Relaxed structures from a DFT study of Nb on Al's site in ScAl7N8 (Cm)

They can include metastable forms and reference structures, such as a clean host or a free molecule. Learned potentials proposed many of the starting structures, and made any amorphous part.

A periodic cell (Al27N32NbSc4, charge -4), relaxed in r2SCAN with forces of up to 0.52 eV/Å left:
64
Lattice="-5.0116 6.3218 5.4805 5.0116 6.3218 -5.4805 -5.0257 6.3218 -5.484" pbc="T T T"
Al 0.056 11.134 -8.245
N -0.575 9.48 -7.553
Al -2.442 9.533 -7.428
Al -2.479 12.679 -7.303
Al -2.676 15.808 -7.328
N -0.627 12.507 -7.156
N -2.74 9.63 -5.597
N 1.877 9.54 -5.516
Sc -0.208 9.555 -5.541
Sc -5.021 12.625 -5.483
N -2.972 12.691 -5.45
N -3.116 15.8 -5.432
Al -5.034 15.858 -5.436
Sc -4.917 6.504 -5.295
Al -4.893 9.376 -5.171
Al -2.51 7.917 -4.663
N -0.558 7.804 -4.583
Al 2.274 7.928 -4.532
N -5.664 10.995 -4.541
Al -2.426 11.148 -4.526
Al -2.466 14.245 -4.526
N -5.603 14.32 -4.528
N -5.613 17.358 -4.511
N -0.572 11.222 -4.405
Nb -4.519 7.952 -2.871
N 1.945 4.784 -2.768
Al -4.955 10.87 -2.814
Al -4.951 14.224 -2.775
N -3.026 4.681 -2.738
Al 0.058 4.688 -2.748
N -2.544 7.872 -2.69
Al -0.195 7.877 -2.74
N 1.746 7.883 -2.684
N -3.025 11.138 -2.717
Al 0.008 11.154 -2.665
N -3.048 14.252 -2.715
N -0.573 6.219 -1.925
N -5.905 9.613 -1.886
Al -7.41 12.607 -1.902
N -5.512 12.621 -1.931
Al -2.415 3.146 -1.771
N -0.486 3.147 -1.761
Al -2.427 6.216 -1.823
Al -2.433 9.552 -1.807
N -0.514 9.554 -1.791
Al -2.479 12.692 -1.789
N -0.598 12.702 -1.842
Sc -4.984 9.415 -0.155
N -7.793 12.57 -0.104
N -3.036 6.338 0.008
N -2.879 9.521 0.034
Al -5.078 12.591 -0.046
N -3.158 12.624 -0.013
Al -5.001 6.335 0.059
N -0.975 1.699 0.916
Al -2.511 4.7 0.929
Al -2.447 7.933 0.926
Al -7.439 11.045 0.908
Al -2.461 11.117 0.921
N -5.598 7.839 1.017
N -5.567 11.076 0.968
N -3.138 4.782 2.714
N -3.053 7.9 2.731
Al -4.974 7.908 2.791

A periodic cell (Al27N32NbSc4, charge -4, atomic moments summing to 1.2 μB), relaxed in r2SCAN with forces of up to 0.15 eV/Å left:
64
Lattice="-5.0116 6.3218 5.4805 5.0116 6.3218 -5.4805 -5.0257 6.3218 -5.484" pbc="T T T"
Sc -0.063 12.683 -10.704
Al 0.028 10.985 -8.277
N -0.631 9.373 -7.5
Al -2.481 9.499 -7.358
Al -2.324 12.623 -7.308
N -0.549 12.036 -6.942
Sc -0.065 9.642 -5.562
N -2.944 6.338 -5.476
N -2.983 9.537 -5.488
N 2.007 9.53 -5.503
Al -4.94 9.595 -5.517
N -2.988 12.641 -5.469
Al -4.976 15.76 -5.483
N -3.041 15.806 -5.454
N -5.664 8.205 -4.705
N -0.567 7.874 -4.583
Al -2.416 14.191 -4.582
Al -2.461 7.907 -4.541
Al 2.558 7.919 -4.549
N -5.587 11.063 -4.548
Al -2.435 11.124 -4.519
N -5.602 14.282 -4.522
N -5.633 17.148 -4.536
N -0.588 11.174 -4.326
N -3.045 4.693 -2.763
Al 0.024 4.764 -2.818
Al 0.007 7.911 -2.802
N 1.899 7.947 -2.758
Al -4.962 11.143 -2.789
Al -4.961 14.206 -2.775
N 1.907 4.739 -2.732
N -2.975 7.92 -2.74
N -3.063 11.08 -2.719
N -3.058 14.229 -2.734
Nb -5.311 7.704 -2.593
Al 0.032 11.101 -2.62
N -0.643 6.323 -2.03
N -5.715 9.763 -1.996
Al -2.548 6.326 -1.87
N -5.547 12.684 -1.855
Al -2.431 3.165 -1.827
N -0.517 3.224 -1.846
Al -7.506 9.475 -1.827
Al -2.469 9.467 -1.816
N -0.534 9.465 -1.809
Al -7.463 12.649 -1.814
N -0.599 12.649 -1.794
Al -2.463 12.656 -1.821
Sc -0.002 6.355 -0.104
Sc -5.092 9.322 -0.13
N -2.985 6.326 0.04
N -2.974 9.482 0
N -3.057 12.646 -0.008
Al -4.992 12.653 -0.014
Al -4.972 6.352 0.12
Al -2.465 7.931 0.941
Al -7.449 11.084 0.917
N -5.584 11.142 0.911
Al -2.454 4.732 0.959
Al -2.462 11.066 0.955
N -5.595 7.78 1.169
N -3.092 4.782 2.772
N -3.072 7.894 2.774
Al -4.976 7.881 2.866

A periodic cell (Al27N32NbSc4, charge -3, atomic moments summing to 1.9 μB), relaxed in r2SCAN with forces of up to 0.15 eV/Å left:
64
Lattice="-5.0116 6.3218 5.4805 5.0116 6.3218 -5.4805 -5.0257 6.3218 -5.484" pbc="T T T"
Sc -0.067 12.675 -10.751
Al 0.023 11.013 -8.273
N -0.632 9.402 -7.492
Al -2.489 9.489 -7.37
Al -2.374 12.574 -7.354
N -0.576 12.143 -6.98
N -2.95 6.334 -5.491
N -2.983 9.534 -5.504
N 2.012 9.518 -5.5
Al -4.933 9.598 -5.54
Sc -0.06 9.599 -5.547
N -2.979 12.657 -5.492
Al -4.983 15.757 -5.488
N -3.045 15.793 -5.467
N -5.64 8.206 -4.715
Al -2.463 7.901 -4.554
N -0.56 7.855 -4.569
Al 2.572 7.907 -4.556
Al -2.455 14.198 -4.55
N -5.59 11.05 -4.543
Al -2.445 11.12 -4.536
N -5.602 14.281 -4.523
N -5.619 17.154 -4.538
N -0.593 11.167 -4.361
N -3.054 4.701 -2.76
N 1.897 4.723 -2.756
Al 0.012 4.762 -2.819
N -2.981 7.919 -2.757
Al 0.023 7.901 -2.794
Al -4.984 11.115 -2.777
Al -4.976 14.216 -2.771
Nb -5.285 7.723 -2.658
N 1.944 7.935 -2.728
N -3.079 11.07 -2.731
N -3.072 14.231 -2.731
Al 0.016 11.107 -2.647
N -0.635 6.322 -2.02
N -5.753 9.727 -1.954
N -0.527 3.215 -1.867
Al -2.543 6.328 -1.881
N -5.555 12.679 -1.859
Al -2.439 3.167 -1.828
Al -7.561 9.534 -1.843
Al -2.456 9.467 -1.839
N -0.521 9.467 -1.825
Al -7.472 12.658 -1.826
Al -2.483 12.651 -1.831
N -0.617 12.657 -1.835
Sc -0.003 6.347 -0.092
Sc -5.039 9.376 -0.103
N -2.992 6.324 0.025
N -2.951 9.486 -0.015
Al -4.994 12.65 -0.02
N -3.057 12.644 -0.013
Al -4.956 6.328 0.116
Al -2.454 4.731 0.942
Al -2.46 7.927 0.93
Al -7.464 11.082 0.912
N -5.592 11.145 0.91
Al -2.446 11.069 0.943
N -5.616 7.79 1.093
N -3.107 4.797 2.749
N -3.083 7.894 2.75
Al -4.992 7.885 2.818

A periodic cell (Al27N32NbSc4, charge -3, atomic moments summing to 3 μB), relaxed in r2SCAN with forces of up to 0.16 eV/Å left:
64
Lattice="-5.0116 6.3218 5.4805 5.0116 6.3218 -5.4805 -5.0257 6.3218 -5.484" pbc="T T T"
Al 0.044 10.983 -8.257
N -0.635 9.387 -7.494
Al -2.495 9.513 -7.373
Al -2.431 12.663 -7.33
Al -2.532 15.791 -7.347
N -0.643 12.103 -6.996
Sc -0.048 9.605 -5.556
N 1.971 6.326 -5.477
Al -4.963 9.537 -5.502
N -3.009 9.537 -5.515
N 2.023 9.525 -5.508
N -3.015 12.667 -5.477
Al -4.984 15.787 -5.472
N -3.041 15.799 -5.47
Sc -5.019 6.341 -5.325
N -5.669 8.113 -4.659
Al -2.435 7.93 -4.595
N -0.556 7.86 -4.614
Al 2.525 7.939 -4.532
N -5.589 11.013 -4.533
Al -2.456 11.124 -4.541
Al -2.47 14.201 -4.546
N -5.601 14.297 -4.525
N -5.64 17.208 -4.515
N -0.597 11.168 -4.368
N -3.043 4.682 -2.771
Al 0.007 4.77 -2.801
N 1.896 4.758 -2.76
Al -0.094 7.922 -2.799
N 1.789 7.947 -2.766
N -2.826 8.013 -2.798
Al -4.977 11.087 -2.77
Al -4.973 14.202 -2.772
N -3.075 11.098 -2.728
Al 0.037 11.107 -2.659
N -3.07 14.234 -2.722
Nb -5.114 7.624 -2.57
N -0.673 6.316 -2.013
N -5.717 9.667 -1.957
N -0.518 3.199 -1.85
Al -2.591 6.36 -1.899
N -5.544 12.658 -1.866
Al -2.427 3.164 -1.83
Al -2.428 9.524 -1.835
N -0.519 9.516 -1.795
Al -7.455 12.651 -1.842
Al -2.472 12.663 -1.823
N -0.599 12.662 -1.845
Sc -0.041 6.334 -0.087
Sc -5.043 9.374 -0.086
N -2.983 6.319 0.038
N -2.954 9.487 -0.014
Al -4.983 12.649 -0.023
N -7.937 12.659 -0.023
Al -4.96 6.325 0.091
Al -2.45 4.728 0.946
Al -2.459 7.927 0.928
Al -7.448 11.078 0.906
N -5.58 11.145 0.916
Al -2.479 11.052 0.934
N -5.626 7.782 1.087
N -3.077 7.901 2.747
N -3.083 4.782 2.75
Al -4.983 7.888 2.803

A periodic cell (Al27N32NbSc4, charge -1, atomic moments summing to 0.8 μB), relaxed in r2SCAN with forces of up to 0.22 eV/Å left:
64
Lattice="-5.0116 6.3218 5.4805 5.0116 6.3218 -5.4805 -5.0257 6.3218 -5.484" pbc="T T T"
Al 0.036 10.971 -8.257
N -0.642 9.446 -7.434
Al -2.574 15.844 -7.351
Al -2.517 9.472 -7.335
Al -2.488 12.593 -7.285
N -0.58 12.396 -7.166
N 1.972 6.332 -5.455
N -3.023 9.49 -5.464
Sc -0.058 9.524 -5.488
N 1.995 9.538 -5.502
Al -4.993 9.564 -5.494
N -2.96 12.645 -5.46
Al -4.994 15.816 -5.461
N -3.047 15.796 -5.474
Sc -5.028 6.418 -5.326
Al -2.433 7.866 -4.557
Al 2.495 7.966 -4.56
N -5.726 8.178 -4.598
N -0.548 7.808 -4.522
N -5.602 11.055 -4.542
Al -2.476 11.084 -4.511
Al -2.467 14.216 -4.524
N -5.609 14.332 -4.495
N -5.624 17.27 -4.511
N -0.611 11.163 -4.425
Al 0.037 4.727 -2.798
Al 0.03 7.877 -2.752
Al -5.001 11.113 -2.776
N -3.06 4.71 -2.748
N 1.935 4.734 -2.733
N -2.877 7.872 -2.713
N 1.954 7.87 -2.714
N -3.084 11.05 -2.704
Al 0.008 11.114 -2.68
Al -4.986 14.234 -2.741
N -3.081 14.232 -2.714
Nb -4.945 7.737 -2.606
N -0.576 6.288 -1.972
N -5.78 9.662 -2.046
N -0.616 12.662 -1.855
Al -2.442 3.157 -1.823
N -0.53 3.186 -1.842
Al -2.431 6.259 -1.829
Al -2.419 9.479 -1.798
N -0.498 9.476 -1.82
Al -7.47 12.649 -1.833
Al -2.489 12.648 -1.812
N -5.551 12.676 -1.84
Sc -5.035 9.38 -0.163
N -3.019 6.33 0.013
Sc 0.008 6.372 -0.029
N -2.94 9.491 0.003
N -7.942 12.641 -0.015
Al -4.983 12.621 0.002
Al -4.982 6.324 0.116
Al -2.466 4.742 0.947
Al -2.466 7.934 0.943
Al -2.474 11.047 0.934
Al -7.449 11.067 0.911
N -5.575 11.114 0.928
N -5.617 7.813 1.05
N -3.119 4.795 2.737
Al -4.993 7.889 2.784
N -3.083 7.891 2.754

A periodic cell (Al27N32NbSc4, charge -1, atomic moments summing to 2 μB), relaxed in r2SCAN with forces of up to 0.16 eV/Å left:
64
Lattice="-5.0116 6.3218 5.4805 5.0116 6.3218 -5.4805 -5.0257 6.3218 -5.484" pbc="T T T"
Al 0.017 10.97 -8.224
N -0.646 9.431 -7.433
Al -2.518 9.476 -7.342
Al -2.499 12.58 -7.284
Al -2.598 15.851 -7.31
N -0.637 12.37 -7.203
Sc -5.013 6.339 -5.462
N 1.975 6.317 -5.465
Al -4.976 9.503 -5.484
N -3.016 9.496 -5.481
Sc -0.025 9.534 -5.5
N 2.042 9.506 -5.486
N -2.999 12.649 -5.462
Al -5.006 15.813 -5.448
N -3.07 15.806 -5.448
Al -2.418 7.893 -4.572
Al 2.54 7.928 -4.561
N -5.644 8.033 -4.622
N -0.533 7.824 -4.531
N -5.594 10.985 -4.513
Al -2.466 11.093 -4.531
N -0.597 11.179 -4.464
Al -2.481 14.211 -4.529
N -5.604 14.322 -4.491
N -5.612 17.294 -4.49
Al 0.018 4.742 -2.776
N -2.897 7.917 -2.765
Al 0.03 7.882 -2.751
Al -4.989 11.111 -2.753
N -3.078 4.73 -2.733
N 1.908 4.728 -2.742
N 1.972 7.878 -2.714
N -3.08 11.052 -2.716
Al 0.013 11.106 -2.727
Al -4.983 14.233 -2.739
N -3.083 14.241 -2.712
Nb -5.019 7.897 -2.526
N -0.598 6.305 -1.962
N -5.789 9.709 -1.927
N -0.631 12.648 -1.907
Al -2.438 3.167 -1.823
N -0.529 3.18 -1.835
Al -2.483 6.323 -1.84
Al -2.412 9.478 -1.816
N -0.487 9.491 -1.82
Al -7.458 12.649 -1.84
Al -2.504 12.649 -1.829
N -5.544 12.676 -1.841
Sc -4.999 9.403 -0.063
N -2.986 6.312 0.026
Sc -0.03 6.334 -0.015
Al -4.97 6.36 0.02
N -2.903 9.49 0.004
Al -4.982 12.629 0.007
N -7.94 12.65 -0.015
Al -2.458 7.92 0.944
Al -7.459 11.074 0.929
Al -2.466 11.051 0.943
Al -2.455 4.726 0.954
N -5.634 7.796 1.046
N -5.591 11.14 0.954
N -3.113 4.788 2.744
Al -4.998 7.887 2.769
N -3.088 7.889 2.754

A periodic cell (Al27N32NbSc4, charge +1, atomic moments summing to 0.8 μB), relaxed in r2SCAN with forces of up to 0.28 eV/Å left:
64
Lattice="-5.0116 6.3218 5.4805 5.0116 6.3218 -5.4805 -5.0257 6.3218 -5.484" pbc="T T T"
Al 0.039 10.98 -8.226
N -0.641 9.463 -7.424
Al -2.517 9.477 -7.334
Al -2.503 12.596 -7.275
Al -2.596 15.853 -7.298
N -0.562 12.507 -7.212
N -2.951 6.332 -5.489
Al 0.026 6.331 -5.462
N 1.975 6.324 -5.472
Al -4.963 9.543 -5.514
N -3.025 9.489 -5.471
Sc -0.026 9.5 -5.489
N 2.046 9.502 -5.491
N -2.974 12.648 -5.464
N -3.055 15.817 -5.452
Al -4.999 15.815 -5.442
Al -2.442 7.888 -4.558
Al 2.493 7.925 -4.581
N -5.645 8.05 -4.61
N -0.56 7.819 -4.489
N -5.601 10.978 -4.494
Al -2.475 11.082 -4.529
N -0.6 11.15 -4.466
Al -2.474 14.221 -4.538
N -5.612 14.335 -4.488
N -5.603 17.321 -4.493
N -3.076 4.733 -2.726
N 1.933 4.748 -2.729
Al 0.029 4.766 -2.744
Nb -5.125 7.882 -2.695
N -3.022 7.907 -2.726
Al 0.052 7.889 -2.731
N 2.009 7.887 -2.717
N -3.08 11.048 -2.716
Al -4.976 11.116 -2.745
Al 0.021 11.09 -2.726
Al -4.98 14.246 -2.738
N -3.075 14.244 -2.728
N -0.635 12.657 -1.95
N -0.6 6.329 -1.937
N -5.724 9.612 -1.911
Al -2.439 3.165 -1.83
N -0.526 3.179 -1.847
Al -2.475 6.3 -1.828
Al -2.415 9.497 -1.811
N -0.496 9.486 -1.815
Al -7.458 12.66 -1.837
N -5.543 12.672 -1.825
Al -2.513 12.653 -1.846
N -3.018 6.326 0.021
Sc -0.019 6.343 0.012
Sc -5.008 9.521 0.017
N -2.94 9.494 0.001
Al -4.959 6.301 0.105
Al -2.461 4.726 0.95
Al -7.483 11.088 0.941
Al -2.462 11.064 0.944
N -5.596 7.827 0.97
Al -2.462 7.928 0.951
N -5.604 11.176 0.987
Al -4.987 7.899 2.739
N -3.091 4.78 2.752
N -3.085 7.895 2.753
Sc -5.003 6.325 5.442

A periodic cell (Al55N64NbSc8, charge +2), relaxed in r2SCAN with forces of up to 0.12 eV/Å left:
128
Lattice="-10.0372 -6.3218 -0.0035 10.0372 -6.3218 0.0035 0.0141 -6.3218 10.9645" pbc="T T T"
Al 0.039 -9.475 0.018
N 1.985 -9.487 0.02
N -7.969 -6.322 0.001
Al -4.984 -6.322 0.026
N -3.03 -6.322 0.017
Al 5.037 -6.322 0.023
N 7 -6.322 0.021
Al 0.038 -3.169 0.018
N 1.984 -3.157 0.02
Al 2.562 -11.08 0.941
Al -2.454 -11.031 0.867
Al -7.475 -7.886 0.938
Al -2.458 -7.908 0.941
Al 2.543 -7.89 0.937
Al 7.582 -7.935 0.871
Al 2.543 -4.754 0.936
Al -2.458 -4.735 0.941
N -0.588 -10.97 0.983
N -0.573 -7.998 0.994
N -5.597 -7.808 0.99
N 4.43 -7.811 0.982
N -5.597 -4.836 0.99
N 4.43 -4.833 0.982
N -0.574 -4.646 0.994
N -0.588 -1.674 0.983
N -3.096 -11.024 2.726
Al 0.061 -10.988 2.714
Al -4.987 -7.873 2.745
Al 0.048 -7.909 2.747
Al 4.974 -7.916 2.736
N 6.941 -7.942 2.731
Al -4.987 -4.772 2.745
Al 0.048 -4.735 2.747
Al 4.974 -4.727 2.736
Al 0.061 -1.657 2.714
N 1.939 -11.054 2.76
N -8.099 -7.912 2.756
N -3.077 -7.875 2.753
N 1.962 -7.919 2.763
N -3.077 -4.769 2.752
N 1.962 -4.725 2.763
N -0.625 -9.477 3.548
N -0.625 -3.168 3.547
Nb -2.499 -12.644 3.648
Al 2.519 -12.644 3.647
N -5.645 -6.322 3.55
Al 2.517 -6.322 3.642
N 4.447 -6.322 3.552
N -0.533 -12.643 3.666
Al 7.542 -9.557 3.665
Al -7.453 -9.475 3.664
N -5.535 -9.473 3.667
Al 2.585 -9.491 3.667
N 4.503 -9.493 3.669
Al -2.495 -9.409 3.662
Al -2.422 -6.322 3.657
N -0.503 -6.322 3.668
N -2.971 -12.644 5.517
N 1.987 -12.644 5.501
Sc -10.027 -9.484 5.484
N -7.962 -9.477 5.481
Al -4.986 -9.473 5.518
N -3.026 -9.479 5.497
Sc 0.01 -9.482 5.487
N 2.076 -9.489 5.484
Al 5.051 -9.493 5.521
N 7.011 -9.487 5.5
Sc -5.006 -6.322 5.482
N -2.932 -6.322 5.477
Al 0.059 -6.322 5.514
N 2.032 -6.322 5.501
Sc 4.927 -6.322 5.526
Al 0.075 -12.644 5.579
Al 2.569 -14.239 6.437
Al 7.588 -11.091 6.44
Al -7.488 -11.035 6.441
Al 2.568 -11.048 6.437
Al -2.45 -7.875 6.437
Al 2.549 -7.931 6.445
Al -2.461 -14.265 6.477
N -0.594 -14.13 6.472
N -0.594 -11.157 6.472
N -5.6 -10.953 6.483
Al -2.461 -11.022 6.478
N 4.446 -10.977 6.475
N -5.591 -7.989 6.472
N 4.437 -8.013 6.486
N -0.565 -7.808 6.47
N -0.565 -4.835 6.47
N -3.081 -14.239 8.249
Al 0.038 -14.207 8.241
N 1.942 -14.208 8.237
Al -9.996 -11.083 8.231
N -8.091 -11.078 8.243
Al 0.038 -11.08 8.241
N 1.942 -11.079 8.237
Al -4.99 -11.039 8.245
N -3.081 -11.048 8.249
Al 5.058 -11.046 8.236
N 6.969 -11.047 8.243
Al -4.979 -7.919 8.233
N -3.068 -7.919 8.239
Al 0.041 -7.882 8.235
N 1.946 -7.888 8.247
Al 5.048 -7.927 8.248
N -0.622 -12.644 9.027
N -5.644 -9.477 9.028
N 4.393 -9.488 9.031
N -0.622 -6.322 9.031
Al -2.43 -15.805 9.139
N -0.515 -15.806 9.143
Al 2.511 -15.802 9.125
Al -7.447 -12.644 9.14
N -5.53 -12.644 9.143
Al -2.502 -12.644 9.13
Al 2.588 -12.644 9.138
N 4.505 -12.644 9.147
Al 7.534 -12.643 9.116
Al -2.43 -9.483 9.139
N -0.516 -9.481 9.143
Al 2.511 -9.486 9.125
N -2.945 -15.79 10.957
Sc 0.006 -12.644 10.96
N 2.079 -12.644 10.963
Sc -5.02 -9.488 10.954
N -2.945 -9.497 10.957
Sc 5.017 -9.478 10.958
Sc 0.02 -6.322 10.954

A periodic cell (Al55N64NbSc8, atomic moments summing to 1.5 μB), relaxed in r2SCAN:
128
Lattice="-10.0372 -6.3218 -0.0035 10.0372 -6.3218 0.0035 0.0141 -6.3218 10.9645" pbc="T T T"
Al 0.036 -9.486 0.03
N 1.98 -9.488 0.015
Al -4.986 -6.322 0.027
N -3.032 -6.322 0.016
Al 5.042 -6.322 0.025
N 7.002 -6.322 0.019
Al 0.035 -3.157 0.03
N 1.98 -3.156 0.015
Al 2.547 -11.08 0.948
Al -2.456 -11.013 0.888
Al 7.58 -7.953 0.892
Al -7.49 -7.886 0.945
Al -2.465 -7.911 0.943
Al 2.539 -7.89 0.929
Al 2.539 -4.754 0.929
Al -2.465 -4.732 0.943
N -0.583 -10.972 0.988
N -0.578 -7.998 0.992
N -5.605 -7.808 0.987
N 4.41 -7.814 0.961
N -5.605 -4.836 0.987
N 4.41 -4.83 0.961
N -0.578 -4.645 0.992
N -0.584 -1.672 0.988
N -3.144 -10.896 2.637
N 6.893 -8.07 2.641
Al -5.032 -11.02 2.709
Al -4.993 -7.872 2.747
Al 0.049 -7.916 2.748
Al 5.005 -7.946 2.713
Al -4.993 -4.773 2.746
Al 0.05 -4.727 2.748
Al 0.014 -11.054 2.759
N 1.927 -11.05 2.756
Al -10.023 -7.911 2.755
N -8.111 -7.916 2.752
N -3.084 -7.854 2.751
N 1.965 -7.914 2.757
N -3.084 -4.79 2.751
N 1.965 -4.731 2.757
N -0.623 -9.473 3.542
N -5.662 -6.322 3.546
N 4.488 -6.323 3.51
N -0.622 -3.171 3.542
Al 2.49 -12.644 3.647
Al 7.536 -9.546 3.63
Al -2.501 -9.42 3.626
Al 2.561 -6.323 3.633
Nb -2.724 -12.643 3.654
N -0.508 -12.643 3.698
Al -7.465 -9.469 3.66
N -5.558 -9.461 3.667
Al 2.572 -9.497 3.663
N 4.48 -9.506 3.669
Al -2.427 -6.322 3.657
N -0.508 -6.322 3.662
Sc -5.011 -12.643 5.504
Al 0.037 -12.643 5.53
N 1.997 -12.644 5.511
Sc 5.016 -12.644 5.479
N -7.969 -9.482 5.482
Al -4.976 -9.482 5.507
N -3.015 -9.485 5.491
Sc 0 -9.483 5.48
N 2.068 -9.484 5.485
Al 5.061 -9.484 5.51
N 7.022 -9.48 5.495
Sc 10.037 -9.482 5.483
N -2.943 -6.322 5.478
Al 0.061 -6.322 5.504
N 2.024 -6.322 5.486
N -2.943 -12.644 5.697
Al 2.562 -14.239 6.433
Al 7.587 -11.083 6.427
Al -7.47 -11.044 6.425
Al 2.562 -11.048 6.432
Al -2.451 -7.882 6.423
Al 2.567 -7.922 6.429
Al -2.438 -14.24 6.491
N -0.56 -14.143 6.489
N -0.56 -11.144 6.489
N -5.594 -10.957 6.475
Al -2.438 -11.047 6.491
N 4.447 -10.97 6.472
N -5.59 -7.995 6.468
N 4.444 -8.009 6.478
N -0.566 -7.803 6.468
N -0.565 -4.84 6.468
Al -4.975 -14.247 8.231
Al 0.053 -14.208 8.242
N 1.956 -14.211 8.246
Al -9.991 -11.084 8.226
N -8.085 -11.08 8.233
Al 0.052 -11.079 8.242
N 1.956 -11.076 8.245
N 6.972 -11.05 8.236
Al -4.975 -11.04 8.231
Al 5.059 -11.044 8.23
Al -4.978 -7.921 8.227
N -3.065 -7.916 8.232
Al 0.046 -7.881 8.23
N 1.952 -7.886 8.237
N -3.07 -14.254 8.27
N -3.07 -11.034 8.27
N -0.618 -12.644 9.026
N -5.638 -9.48 9.026
N 4.399 -9.485 9.029
N -0.618 -6.322 9.027
Al -2.42 -15.808 9.135
N -0.504 -15.811 9.147
Al 2.518 -15.808 9.126
Al -7.442 -12.644 9.136
N -5.525 -12.644 9.141
Al -2.503 -12.644 9.126
Al 2.592 -12.644 9.141
N 4.509 -12.644 9.142
Al 7.537 -12.644 9.12
Al -2.42 -9.48 9.136
N -0.504 -9.476 9.146
Al 2.518 -9.479 9.126
N -2.935 -15.782 10.935
N -2.935 -9.505 10.935
N -7.957 -12.644 10.958
Sc -0.004 -12.644 10.96
N 2.063 -12.644 10.958
Sc -5.007 -9.489 10.953
Sc 5.03 -9.477 10.957
Sc 0.01 -6.322 10.962

A periodic cell (Al55N64NbSc8, charge -2), relaxed in r2SCAN with forces of up to 0.15 eV/Å left:
128
Lattice="-10.0372 -6.3218 -0.0035 10.0372 -6.3218 0.0035 0.0141 -6.3218 10.9645" pbc="T T T"
Sc -5.007 -9.484 0.01
Al 0.039 -9.486 0.032
N 1.98 -9.486 0.013
Sc -10.036 -6.322 -0.002
Al -4.985 -6.322 0.026
N -3.03 -6.322 0.015
Sc -0.022 -6.322 0.003
N 7.008 -6.322 0.01
Sc -5.007 -3.16 0.009
Al 0.039 -3.158 0.032
N 1.981 -3.159 0.013
Al 5.045 -6.322 0.053
Al -2.443 -11.018 0.905
Al -7.495 -7.889 0.949
Al -2.471 -7.917 0.947
Al 2.54 -7.888 0.941
Al 7.593 -7.947 0.908
Al 2.541 -4.756 0.941
Al -2.472 -4.727 0.946
Al 2.542 -11.077 0.952
N -0.567 -10.97 0.983
N -0.586 -7.999 0.99
N -5.608 -7.806 0.988
N 4.4 -7.819 0.964
N -5.608 -4.838 0.988
N 4.401 -4.826 0.965
N -0.587 -4.645 0.99
N -0.567 -1.674 0.982
N -3.158 -10.826 2.587
N 6.878 -8.141 2.589
Al -5.009 -11.033 2.75
N -8.12 -7.916 2.748
Al 0.034 -7.922 2.748
Al 0.034 -4.721 2.748
Al -0.015 -14.208 2.773
Al -0.014 -11.079 2.773
N 1.917 -11.051 2.752
Al -5 -7.874 2.752
N 1.932 -7.92 2.753
Al 5.027 -7.934 2.752
N -3.087 -7.849 2.756
Al -4.999 -4.77 2.751
N -3.087 -4.795 2.755
N 1.932 -4.724 2.754
N 4.393 -6.323 3.442
N -0.624 -9.474 3.539
N -5.678 -6.322 3.542
N -0.625 -3.17 3.539
Al 7.532 -9.528 3.622
Al -2.504 -9.437 3.619
Al 2.544 -6.322 3.621
Nb -2.987 -12.645 3.69
N -0.494 -12.643 3.701
Al 2.465 -12.644 3.651
Al -7.48 -9.47 3.658
Al 2.558 -9.497 3.661
N 4.454 -9.524 3.671
N -5.583 -9.442 3.667
Al -2.437 -6.322 3.663
N -0.519 -6.322 3.663
Sc 5.054 -6.322 5.447
Al -0.003 -12.643 5.511
N 1.997 -12.644 5.522
Sc 5.003 -12.644 5.475
N -7.984 -9.485 5.483
Al -4.961 -9.512 5.492
N -2.998 -9.473 5.497
Sc -0.015 -9.483 5.478
N 2.054 -9.481 5.486
Al 5.075 -9.455 5.496
N 7.039 -9.493 5.5
Sc 10.021 -9.482 5.481
N -2.954 -6.322 5.484
Al 0.058 -6.322 5.507
N 2.006 -6.322 5.487
N -2.903 -12.643 5.772
Al 2.559 -14.244 6.429
Al 7.584 -11.086 6.429
Al -7.458 -11.046 6.419
Al 2.56 -11.043 6.428
Al -2.453 -7.879 6.425
Al 2.58 -7.92 6.422
Al -2.43 -14.231 6.486
N -0.54 -14.15 6.503
Al -2.43 -11.056 6.487
N -0.54 -11.136 6.503
N 4.449 -10.963 6.471
N -5.6 -10.939 6.485
N -5.588 -8.003 6.466
N 4.438 -8.026 6.488
N -0.568 -7.8 6.474
N -0.568 -4.844 6.474
Al -4.967 -14.245 8.218
Al 0.064 -14.209 8.244
Al -9.987 -11.085 8.226
N -8.083 -11.081 8.236
Al 0.064 -11.078 8.245
N 6.97 -11.05 8.239
Al -4.967 -11.042 8.218
Al 5.057 -11.04 8.231
Al -4.981 -7.926 8.227
N -3.067 -7.916 8.235
Al 0.05 -7.881 8.23
N 1.954 -7.884 8.239
N -3.061 -14.261 8.279
N 1.968 -14.21 8.252
N 1.968 -11.077 8.252
N -3.062 -11.026 8.279
N -0.611 -12.644 9.03
N -5.629 -9.484 9.039
N 4.408 -9.482 9.043
N -0.614 -6.322 9.03
Al -2.413 -15.808 9.136
N -0.495 -15.811 9.147
Al 2.53 -15.81 9.127
Al -7.434 -12.644 9.134
N -5.52 -12.644 9.144
Al -2.5 -12.643 9.12
Al 2.602 -12.644 9.15
N 4.516 -12.644 9.148
Al 7.537 -12.644 9.12
Al -2.413 -9.479 9.136
N -0.495 -9.477 9.147
Al 2.53 -9.478 9.128
N -2.921 -15.785 10.928
N -2.921 -9.502 10.927
N -7.949 -12.644 10.955
N 2.056 -12.644 10.961
